{"compound": "MgZr3", "space_group": "Pmmn", "system": "(100) surface, 10.3 Å film", "method": "HSE", "density of states within about 0.2 eV of the Fermi level [states/eV per atom]": 0.804}
{"compound": "Al1 Ru4 Ti5 (101) surface", "space_group": "#123", "system": "12.0 Å slab", "method": "GGA-PBEsol", "density of states within about 0.2 eV of the Fermi level [states/eV per atom]": 0.610}
{"compound": "As1 Au1 La1 (11-20) surface", "space_group": "#156", "system": "6.6 Å slab", "method": "r²SCAN", "density of states within about 0.2 eV of the Fermi level [states/eV per atom]": 0.474}
{"compound": "Mo1 Ta1 W2", "space_group": "#216", "method": "r²SCAN+SOC", "density of states within about 0.2 eV of the Fermi level [states/eV per atom]": 0.400, "mean Fermi velocity [10⁵ m/s]": 7.555}
{"compound": "Au1 Nb1 Rh1 (110) surface", "space_group": "#107", "system": "11.9 Å slab", "method": "DFT-LDA", "density of states within about 0.2 eV of the Fermi level [states/eV per atom]": 0.668}
{"compound": "MgLaY", "system": "(100) film, about 8 Å thick, with In for the outermost Mg", "method": "GGA-PBEsol", "density of states within about 0.2 eV of the Fermi level [states/eV per atom]": 1.790}
{"compound": "Y2Rh2Zn", "space_group": "C2/c", "system": "(100) surface, 9.5 Å film", "method": "HSEsol", "density of states within about 0.2 eV of the Fermi level [states/eV per atom]": 0.472}
{"compound": "As1 C2 Hf4 In1 (11-20) surface", "space_group": "#187", "system": "8.3 Å slab", "method": "r²SCAN+SOC", "density of states within about 0.2 eV of the Fermi level [states/eV per atom]": 0.432}
{"compound": "Cu2 La1 P2 (100) surface", "space_group": "#139", "system": "7.7 Å slab", "method": "r²SCAN+SOC", "density of states within about 0.2 eV of the Fermi level [states/eV per atom]": 0.313}
{"compound": "Au2 In1 (100) surface", "space_group": "#36", "system": "4.4 Å slab", "method": "vdW-DF-cx", "remark": "doubtful: the cells may differ in a second way, such as a distortion that only some of them made, so their differences needn't come from the stated change", "density of states within about 0.2 eV of the Fermi level [states/eV per atom]": 0.319}
{"compound": "LaPdSn2", "space_group": "Cmcm", "system": "(001) surface, 6.9 Å film", "method": "optB88-vdW", "density of states within about 0.2 eV of the Fermi level [states/eV per atom]": 0.899}
{"compound": "Mo4 Nb1 W2 (100) surface", "space_group": "#107", "system": "7.9 Å slab", "method": "HSE", "density of states within about 0.2 eV of the Fermi level [states/eV per atom]": 0.842}
{"compound": "Cu3 Ir1 (100) surface", "space_group": "#129", "system": "8.0 Å slab", "method": "GGA-PBEsol", "density of states within about 0.2 eV of the Fermi level [states/eV per atom]": 0.623}
{"compound": "HfZrCSi", "space_group": "P4/mmm", "system": "(110) surface, 12.5 Å film", "method": "r²SCAN+SOC", "density of states within about 0.2 eV of the Fermi level [states/eV per atom]": 0.202}
{"compound": "La1 P2 Pt2 Sr1", "space_group": "#164", "method": "HSE", "density of states within about 0.2 eV of the Fermi level [states/eV per atom]": 0.171}
{"compound": "TiW2", "space_group": "I4/mmm", "system": "(101) surface, 11.9 Å film", "method": "HSE", "density of states within about 0.2 eV of the Fermi level [states/eV per atom]": 0.590}
{"compound": "ScPtIn2", "space_group": "Cmcm", "system": "(001) surface, 11.4 Å film", "method": "HSE", "density of states within about 0.2 eV of the Fermi level [states/eV per atom]": 0.443}
{"compound": "Co1 Fe3 Mn1", "space_group": "#44", "method": "GGA-PBEsol", "remark": "doubtful", "density of states within about 0.2 eV of the Fermi level [states/eV per atom]": 1.262, "spin polarisation near the Fermi level [%]": -18.73, "largest spin moment on one atom [μB]": 1.435}
{"compound": "Pd4AuSn", "space_group": "C2/m", "system": "(100) surface, 4.2 Å film", "method": "r²SCAN", "density of states within about 0.2 eV of the Fermi level [states/eV per atom]": 0.701}
{"compound": "Ti1 Zn1 (101) surface", "space_group": "#123", "system": "4.5 Å slab", "method": "GGA-PBEsol", "density of states within about 0.2 eV of the Fermi level [states/eV per atom]": 1.593}
{"compound": "Ge2 Hf2 Ni1", "space_group": "#12", "method": "SG4", "density of states within about 0.2 eV of the Fermi level [states/eV per atom]": 0.506}
{"compound": "Ge2 Sc1 Y1 (010) surface", "space_group": "#26", "system": "16.7 Å slab", "method": "r²SCAN", "density of states within about 0.2 eV of the Fermi level [states/eV per atom]": 0.587}
{"compound": "Ag2 Pd3 Pt1", "system": "(001)-cut slab, thickness: approx. 8 Å, indexing: ordered cell, substitution: Cu for outermost Ag", "method": "GGA-PBEsol", "density of states within about 0.2 eV of the Fermi level [states/eV per atom]": 1.245}
{"compound": "Sn4 Sr3 Zn2", "space_group": "#12", "method": "HISS", "density of states within about 0.2 eV of the Fermi level [states/eV per atom]": 0.169}